- bare Si(001) slab with the (2×1) reconstruction, band of the skeletal bend at C bonded to four Si (mixed with the C-Si stretch of SiH3 bonded to C; one mode per cell) at the reacting site after the step SiH4(g) → SiH3* + H* (at the two atoms of one dimer (bare Si and bare C)), 2.4 nm² per periodic cell: DFT (PBEsol) (remark: not checked against measurements; the product may have lower forms; rough, from few k-points) integrated IR absorption intensity per cell, summed over both in-plane polarisations 170 km/mol
- α-cristobalite SiO2(101) with 4.9 single silanols per nm², band of the bend of OH bonded to Si (the highest in wavenumber of 3 such; one mode per cell) at the reacting site after the step O-H* + Si(nPr)(OMe)3 → O-Si(nPr)(OMe)2* + MeOH, 1.6 nm² cell: DFT (PBEsol) (remark: not checked against measurements; the product may have lower forms) infrared intensity I⊥ (per cell, field perpendicular to the surface plane) 15 km/mol